Simulation summary

[r2SCAN with spin–orbit coupling] tetragonal Mo2MnSnN (P4/mmm, no. 123): magnetic anisotropy constant = -2.18 MJ/m³, magnetic anisotropy energy = -0.96 meV per magnetic atom